Relaxed structures from a DFT study of CH3CHCHCH2 adsorbed on Ir(100)

They can include metastable forms and reference structures, such as a clean host or a free molecule. Learned potentials proposed many of the starting structures, and made any amorphous part.

A slab (C4H7Ir80), relaxed in rev-vdW-DF2 with the first 48 atoms held:
91
Lattice="10.9144 0 0 0 10.9144 0 0 0 25" pbc="T T F"
Ir 0 0 6
Ir 2.729 0 6
Ir 5.457 0 6
Ir 8.186 0 6
Ir 0 2.729 6
Ir 2.729 2.729 6
Ir 5.457 2.729 6
Ir 8.186 2.729 6
Ir 0 5.457 6
Ir 2.729 5.457 6
Ir 5.457 5.457 6
Ir 8.186 5.457 6
Ir 0 8.186 6
Ir 2.729 8.186 6
Ir 5.457 8.186 6
Ir 8.186 8.186 6
Ir 1.364 1.364 7.929
Ir 4.093 1.364 7.929
Ir 6.822 1.364 7.929
Ir 9.55 1.364 7.929
Ir 1.364 4.093 7.929
Ir 4.093 4.093 7.929
Ir 6.822 4.093 7.929
Ir 9.55 4.093 7.929
Ir 1.364 6.822 7.929
Ir 4.093 6.822 7.929
Ir 6.822 6.822 7.929
Ir 9.55 6.822 7.929
Ir 1.364 9.55 7.929
Ir 4.093 9.55 7.929
Ir 6.822 9.55 7.929
Ir 9.55 9.55 7.929
Ir 0 0 9.859
Ir 2.729 0 9.859
Ir 5.457 0 9.859
Ir 8.186 0 9.859
Ir 0 2.729 9.859
Ir 2.729 2.729 9.859
Ir 5.457 2.729 9.859
Ir 8.186 2.729 9.859
Ir 0 5.457 9.859
Ir 2.729 5.457 9.859
Ir 5.457 5.457 9.859
Ir 8.186 5.457 9.859
Ir 0 8.186 9.859
Ir 2.729 8.186 9.859
Ir 5.457 8.186 9.859
Ir 8.186 8.186 9.859
Ir 1.361 1.36 11.813
Ir 4.094 1.367 11.814
Ir 6.825 1.368 11.816
Ir 9.55 1.366 11.815
Ir 1.361 4.09 11.808
Ir 4.103 4.096 11.828
Ir 6.82 4.099 11.833
Ir 9.545 4.089 11.814
Ir 1.365 6.83 11.828
Ir 4.087 6.818 11.819
Ir 6.821 6.822 11.829
Ir 9.551 6.823 11.815
Ir 1.37 9.548 11.833
Ir 6.82 9.548 11.831
Ir 4.093 9.552 11.828
Ir 9.552 9.553 11.816
Ir 2.727 0.02 13.641
Ir 5.461 0.018 13.639
Ir 8.187 0.001 13.639
Ir 10.912 0.001 13.639
Ir 0.001 2.729 13.637
Ir 2.725 2.725 13.634
Ir 5.458 2.719 13.646
Ir 8.187 2.727 13.64
Ir 2.702 5.432 13.62
Ir 8.202 5.457 13.639
Ir 10.909 5.454 13.634
Ir 8.203 8.187 13.642
Ir 10.905 8.187 13.645
Ir 5.445 5.476 13.7
Ir 2.747 8.179 13.702
Ir 5.44 8.175 13.673
C 5.224 6.167 15.724
C 4.834 7.606 15.688
C 3.381 7.949 15.761
H 2.774 7.076 16.063
H 4.467 5.504 16.17
H 6.211 6.005 16.177
H 5.487 8.28 16.265
H 3.613 10.055 16.269
C 3.046 9.168 16.601
H 1.975 9.408 16.562
H 3.315 8.976 17.657

A slab (C4H7Ir80), relaxed in rev-vdW-DF2 with the first 48 atoms held:
91
Lattice="10.9144 0 0 0 10.9144 0 0 0 25" pbc="T T F"
Ir 0 0 6
Ir 2.729 0 6
Ir 5.457 0 6
Ir 8.186 0 6
Ir 0 2.729 6
Ir 2.729 2.729 6
Ir 5.457 2.729 6
Ir 8.186 2.729 6
Ir 0 5.457 6
Ir 2.729 5.457 6
Ir 5.457 5.457 6
Ir 8.186 5.457 6
Ir 0 8.186 6
Ir 2.729 8.186 6
Ir 5.457 8.186 6
Ir 8.186 8.186 6
Ir 1.364 1.364 7.929
Ir 4.093 1.364 7.929
Ir 6.822 1.364 7.929
Ir 9.55 1.364 7.929
Ir 1.364 4.093 7.929
Ir 4.093 4.093 7.929
Ir 6.822 4.093 7.929
Ir 9.55 4.093 7.929
Ir 1.364 6.822 7.929
Ir 4.093 6.822 7.929
Ir 6.822 6.822 7.929
Ir 9.55 6.822 7.929
Ir 1.364 9.55 7.929
Ir 4.093 9.55 7.929
Ir 6.822 9.55 7.929
Ir 9.55 9.55 7.929
Ir 0 0 9.859
Ir 2.729 0 9.859
Ir 5.457 0 9.859
Ir 8.186 0 9.859
Ir 0 2.729 9.859
Ir 2.729 2.729 9.859
Ir 5.457 2.729 9.859
Ir 8.186 2.729 9.859
Ir 0 5.457 9.859
Ir 2.729 5.457 9.859
Ir 5.457 5.457 9.859
Ir 8.186 5.457 9.859
Ir 0 8.186 9.859
Ir 2.729 8.186 9.859
Ir 5.457 8.186 9.859
Ir 8.186 8.186 9.859
Ir 1.363 1.358 11.809
Ir 4.096 1.37 11.829
Ir 6.814 1.376 11.834
Ir 9.551 1.359 11.809
Ir 1.366 4.092 11.808
Ir 6.814 4.096 11.845
Ir 9.55 4.094 11.809
Ir 1.366 6.827 11.81
Ir 4.102 6.809 11.836
Ir 6.812 6.808 11.836
Ir 9.55 6.827 11.809
Ir 4.094 9.549 11.816
Ir 1.363 9.55 11.813
Ir 6.825 9.551 11.813
Ir 9.554 9.552 11.811
Ir 4.1 4.092 11.856
Ir 0.002 2.728 13.633
Ir 2.695 2.717 13.632
Ir 8.217 2.725 13.63
Ir 0.002 5.458 13.632
Ir 2.693 5.467 13.636
Ir 8.219 5.463 13.632
Ir 0 8.186 13.636
Ir 2.723 8.19 13.637
Ir 5.462 8.211 13.637
Ir 8.194 8.192 13.636
Ir 0 10.913 13.637
Ir 2.726 10.911 13.638
Ir 5.457 10.9 13.637
Ir 8.191 10.91 13.638
Ir 5.468 2.705 13.715
Ir 5.468 5.5 13.766
C 5.601 2.935 15.825
C 5.034 4.272 15.818
C 5.765 5.501 15.918
H 3.949 4.336 15.959
H 6.647 2.864 16.148
H 6.844 5.384 16.098
H 4.963 2.167 16.277
H 4.068 6.749 16.447
H 5.622 7.618 16.355
C 5.146 6.668 16.649
H 5.293 6.544 17.738

A slab (C4H7Ir80), relaxed in rev-vdW-DF2 with the first 48 atoms held:
91
Lattice="10.9144 0 0 0 10.9144 0 0 0 25" pbc="T T F"
Ir 0 0 6
Ir 2.729 0 6
Ir 5.457 0 6
Ir 8.186 0 6
Ir 0 2.729 6
Ir 2.729 2.729 6
Ir 5.457 2.729 6
Ir 8.186 2.729 6
Ir 0 5.457 6
Ir 2.729 5.457 6
Ir 5.457 5.457 6
Ir 8.186 5.457 6
Ir 0 8.186 6
Ir 2.729 8.186 6
Ir 5.457 8.186 6
Ir 8.186 8.186 6
Ir 1.364 1.364 7.929
Ir 4.093 1.364 7.929
Ir 6.822 1.364 7.929
Ir 9.55 1.364 7.929
Ir 1.364 4.093 7.929
Ir 4.093 4.093 7.929
Ir 6.822 4.093 7.929
Ir 9.55 4.093 7.929
Ir 1.364 6.822 7.929
Ir 4.093 6.822 7.929
Ir 6.822 6.822 7.929
Ir 9.55 6.822 7.929
Ir 1.364 9.55 7.929
Ir 4.093 9.55 7.929
Ir 6.822 9.55 7.929
Ir 9.55 9.55 7.929
Ir 0 0 9.859
Ir 2.729 0 9.859
Ir 5.457 0 9.859
Ir 8.186 0 9.859
Ir 0 2.729 9.859
Ir 2.729 2.729 9.859
Ir 5.457 2.729 9.859
Ir 8.186 2.729 9.859
Ir 0 5.457 9.859
Ir 2.729 5.457 9.859
Ir 5.457 5.457 9.859
Ir 8.186 5.457 9.859
Ir 0 8.186 9.859
Ir 2.729 8.186 9.859
Ir 5.457 8.186 9.859
Ir 8.186 8.186 9.859
Ir 1.351 1.373 11.836
Ir 4.093 1.361 11.813
Ir 6.833 1.372 11.834
Ir 9.552 1.372 11.845
Ir 1.352 4.084 11.837
Ir 4.092 4.092 11.816
Ir 6.827 4.09 11.829
Ir 1.369 6.819 11.81
Ir 4.093 6.823 11.813
Ir 6.815 6.823 11.809
Ir 9.55 6.82 11.808
Ir 1.37 9.55 11.809
Ir 4.094 9.546 11.811
Ir 6.817 9.549 11.809
Ir 9.551 9.55 11.809
Ir 9.549 4.085 11.856
Ir 2.754 2.724 13.637
Ir 5.443 2.729 13.637
Ir 0.01 5.493 13.636
Ir 2.733 5.463 13.637
Ir 5.454 5.46 13.638
Ir 8.175 5.491 13.632
Ir 0.001 8.183 13.632
Ir 2.729 8.185 13.636
Ir 5.456 8.186 13.637
Ir 8.186 8.184 13.633
Ir 0.006 10.88 13.632
Ir 2.735 10.906 13.636
Ir 5.453 10.909 13.638
Ir 8.182 10.883 13.63
Ir 8.161 2.718 13.715
Ir 0.042 2.717 13.766
C 8.381 2.591 15.826
C 9.723 3.147 15.818
C 0.032 2.406 15.916
H 9.798 4.231 15.962
H 10.823 1.328 16.09
H 8.303 1.546 16.15
H 7.618 3.236 16.274
H 2.15 2.533 16.357
H 1.29 4.092 16.455
C 1.201 3.014 16.652
H 1.074 2.862 17.739

A slab (C4H7Ir80), relaxed in rev-vdW-DF2 with the first 48 atoms held:
91
Lattice="10.9144 0 0 0 10.9144 0 0 0 25" pbc="T T F"
Ir 0 0 6
Ir 2.729 0 6
Ir 5.457 0 6
Ir 8.186 0 6
Ir 0 2.729 6
Ir 2.729 2.729 6
Ir 5.457 2.729 6
Ir 8.186 2.729 6
Ir 0 5.457 6
Ir 2.729 5.457 6
Ir 5.457 5.457 6
Ir 8.186 5.457 6
Ir 0 8.186 6
Ir 2.729 8.186 6
Ir 5.457 8.186 6
Ir 8.186 8.186 6
Ir 1.364 1.364 7.929
Ir 4.093 1.364 7.929
Ir 6.822 1.364 7.929
Ir 9.55 1.364 7.929
Ir 1.364 4.093 7.929
Ir 4.093 4.093 7.929
Ir 6.822 4.093 7.929
Ir 9.55 4.093 7.929
Ir 1.364 6.822 7.929
Ir 4.093 6.822 7.929
Ir 6.822 6.822 7.929
Ir 9.55 6.822 7.929
Ir 1.364 9.55 7.929
Ir 4.093 9.55 7.929
Ir 6.822 9.55 7.929
Ir 9.55 9.55 7.929
Ir 0 0 9.859
Ir 2.729 0 9.859
Ir 5.457 0 9.859
Ir 8.186 0 9.859
Ir 0 2.729 9.859
Ir 2.729 2.729 9.859
Ir 5.457 2.729 9.859
Ir 8.186 2.729 9.859
Ir 0 5.457 9.859
Ir 2.729 5.457 9.859
Ir 5.457 5.457 9.859
Ir 8.186 5.457 9.859
Ir 0 8.186 9.859
Ir 2.729 8.186 9.859
Ir 5.457 8.186 9.859
Ir 8.186 8.186 9.859
Ir 1.361 1.363 11.816
Ir 4.099 1.36 11.823
Ir 6.817 1.375 11.836
Ir 9.537 1.365 11.833
Ir 1.359 4.095 11.812
Ir 4.097 4.088 11.815
Ir 6.824 4.093 11.826
Ir 9.536 4.076 11.834
Ir 1.365 6.824 11.813
Ir 4.086 6.826 11.808
Ir 6.821 6.822 11.809
Ir 9.552 6.818 11.809
Ir 9.553 9.549 11.816
Ir 1.366 9.55 11.816
Ir 4.105 9.561 11.826
Ir 6.83 9.553 11.82
Ir 2.71 -0.001 13.64
Ir 0.023 2.73 13.634
Ir 2.721 2.732 13.635
Ir 0.003 5.463 13.634
Ir 2.726 5.46 13.637
Ir 5.452 5.472 13.631
Ir 8.186 5.481 13.633
Ir -0.001 8.182 13.638
Ir 2.725 8.183 13.638
Ir 5.457 8.165 13.632
Ir 8.189 8.177 13.633
Ir 10.91 10.911 13.638
Ir 5.405 2.773 13.657
Ir 5.409 10.875 13.7
Ir 8.193 10.902 13.691
Ir 8.228 2.76 13.776
C 7.014 0.491 15.385
H 5.884 0.148 15.507
C 7.08 1.97 15.555
H 6.134 2.489 15.833
C 8.296 2.644 15.928
H 9.138 1.983 16.17
H 7.464 10.804 16.194
H 7.41 4.563 16.414
H 9.185 4.499 16.59
C 8.255 3.926 16.716
H 8.146 3.694 17.791
